Calculations on Ba2 Mn1 O3 [P-3m1] with SCAN yield a highest spin moment of any atom of 4.543 μ_B.